First-principles data

crystal, method, remark, result
a-SiZnAlOx (Si:Zn:Al = 66:18:16), r2SCAN+rVV10, a learned potential made the glass, mass per unit volume 2.81 g/cc
a-Sb–Te (18 at.% Sb and 82 at.% Te), a learned potential, -, mass per unit volume 6.057 g/cc; number density of atoms 28.826 atoms/nm³; MCN 3.025
"a-Ge–As–Se (18 at.% Ge, 32 at.% As and 50 at.% Se)", a learned potential, -, mass per unit volume 4.233 g/cc; number density of atoms 33.307 atoms/nm³; MCN 2.696
"a-Ge–Si–Se (18 at.% Ge, 17 at.% Si and 65 at.% Se)", a learned potential, -, mass per unit volume 3.546 g/cc; number density of atoms 30.865 atoms/nm³; MCN 2.686
"a-In–Te–Se (18 at.% In, 70 at.% Te and 12 at.% Se)", r2SCAN+rVV10, a learned potential made the glass, density (d) 5.727 g/cc; E 21.093 GPa; average coordination number Z 2.893; bond length (mean) 2.825 Å; E_form -0.122 eV/atom
a-Sb–Te (29 at.% Sb and 71 at.% Te), r2SCAN+rVV10, a learned potential made the glass, density (d) 5.869 g/cc; E 20.978 GPa; average coordination number Z 2.523; bond length (mean) 2.895 Å; E_form 0.027 eV/atom
amorphous Hf70La30 oxynitride with 50% N, r2SCAN+rVV10, a learned potential made the glass, mass per unit volume 8.72 g/cc
"Ni–Si–B metallic glass (74 at.% Ni, 6 at.% Si and 20 at.% B)", r2SCAN meta-GGA, a learned potential made the glass, density (d) 8.123 g/cc; average coordination number Z 11.783; bond length (mean) 2.374 Å; E_form -0.176 eV/atom
amorphous Cu60W23Co10N7, r2SCAN meta-GGA, a learned potential made the glass, density (d) 11.564 g/cc; average coordination number Z 11.563; bond length (mean) 2.593 Å; E_form 0.264 eV/atom
a-SnZrGaWOx (Sn:Zr:Ga:W = 67:20:8:5), r2SCAN+rVV10, a learned potential made the glass, density (d) 6.245 g/cc; E 120.197 GPa; average number of nearest neighbors per cation 5.915; bond length (mean) 2.066 Å; E_form -2.156 eV/atom
"a-Al-Si-Ba-O-N (cation ratio Al:Si:Ba = 58:35:7, N/(N+O) = 0.4)", r2SCAN+rVV10, a learned potential made the glass, mass per unit volume 3.27 g/cc
"a-Si-Zr-Ca-O-N (cation ratio Si:Zr:Ca = 73:20:7, N/(N+O) = 0.42)", r2SCAN+rVV10, a learned potential made the glass, density (d) 3.307 g/cc; E 123.801 GPa; average number of nearest neighbors per cation 4.476; bond length (mean) 1.871 Å; E_form -2.247 eV/atom